DFT results

Formula; Space group; Functional; Remark; Energy of mixing ΔE_mix (reference states: Li₂TlAlSe₄ and Li₂TlAlS₄, both in space group I-4) [meV per atom]
Li4Tl2Al2Se5S3; P1; HSE06 hybrid DFT; doubtful: it includes the strain energy of another functional's geometry; 4.382
triclinic Li₄Tl₂Al₂SeS₇; No. 1; r2SCAN meta-GGA; doubtful: it includes the strain energy of another functional's geometry; 1.874